When Ni$_{2}$PdCo [R3m] is calculated with PET-OMat-S (machine-learned potential), the polycrystalline shear modulus in the Voigt-Reuss-Hill approximation is 80.37 GPa, the Hill-averaged Young's modulus is 211.1 GPa, the elastic stiffness coefficient c$_{11}$ is 312.6 GPa, the elastic stiffness coefficient c$_{12}$ is 141.8 GPa, the elastic stiffness coefficient c$_{13}$ is 113.0 GPa and the elastic stiffness coefficient c$_{33}$ is 334.1 GPa.
We ran DFT (r2SCAN) on Mg6Te5Se [C2/m] and found that its polycrystalline shear modulus in the Voigt-Reuss-Hill approximation is 35.17 GPa, its Hill-averaged Young's modulus is 86.05 GPa, its mixing energy relative to MgSe and MgTe in the Fm$\bar{3}$m structure is 15.43 meV/atom, its Poisson's ratio (Voigt–Reuss–Hill average) is 0.223, its aggregate compressional wave velocity V$_{P}$ is 4.577 km s⁻¹ and its polycrystalline shear wave velocity is 2.733 km s⁻¹.